Within HSEsol, BaAg2Sn3 in P6/mmm, No. 191 is found to have a compression modulus of 57 GPa. Within GGA-PBEsol, magnesium telluride in P4_2/mnm, No. 136 (at 0.5 GPa) is found to have an εs of 7.6. Experiment gives MgTe (β, wurtzite, P63mc) at ambient pressure a static permittivity of 6.1. Within PBEsol+DMFT, Ag2Pd2SnSb in P4mm, No. 99 is found to have a largest long-lived d-shell local moment in the paramagnetic state of 0.013 μ_B, a maximum instantaneous local moment of a d shell of 0.676 μ_B and an effective mass enhancement of 1.005. Within HSE06+D3(BJ), ordered InSe0.25S0.75 in Cm, No. 8 (+1% biaxial strain in the (100) plane, other dimensions held) is found to have a theoretical lowest direct band-gap energy E_dir of 1.328 eV, an energy difference ΔE with respect to the unstrained lattice of 1.742 meV/atom and a mean in-plane stress σ∥ (positive = tensile) of 1.055 GPa.